{"formula": "elemental chromium", "sg": "Im-3m, #229", "case": "(110) surface plane, top layer Cr, then Cr", "xc": "r²SCAN", "outward displacement of the outermost Cr atoms relative to the slab centre [Å]": -0.01}
{"formula": "orthorhombic Mo9Se11", "case": "neutral Mo-site vacancy (VMo), at (0.19, 0.38, 0.25), Wyckoff 8g, in the Mo-rich regime", "xc": "r²SCAN", "defect formation energy [eV]": 2.06}
{"formula": "ullmannite-type IrBiSe", "case": "(100) surface plane, top layer BiSe, then Ir, from the bulk band edges", "xc": "HSE", "IP [eV]": 5.22}
{"formula": "Al8Ni4Y", "sg": "I4/mmm, #139", "case": "(110) surface plane, top layer half a layer of Al, then YNi2", "xc": "r²SCAN", "vacuum work function [eV]": 3.89}
{"formula": "Cu4MgY", "sg": "F-43m, #216", "case": "(110) surface plane, top layer YMgCu2, then 2 Cu", "xc": "r²SCAN", "vacuum work function [eV]": 3.36}
{"formula": "RuAgF7", "sg": "P2_1/c, #14", "xc": "r2SCAN+rVV10", "net magnetization [μB per atom]": 0.00}
{"formula": "alpha-Al2O3", "sg": "R-3c", "case": "Mo on Al's site", "xc": "HSE", "trap level Et − Ev (1−/0) [eV]": 6.70, "trap depth Ec − Et (1−/0) [eV]": 1.39, "trap level Et − Ev (2−/1−) [eV]": 7.85, "trap depth Ec − Et (2−/1−) [eV]": 0.24}
{"formula": "ordered Hg0.5Zn0.5S", "sg": "P-4m2, #115", "case": "S-on-Hg antisite defect (SHg)", "xc": "r2SCAN with HSE06 band edges", "number of unpaired electrons per defect of charge +2": 0.00, "number of unpaired electrons per defect of charge +1": 1, "number of unpaired electrons per defect of charge 0": 0.00, "number of unpaired electrons per defect of charge -2": 0.00}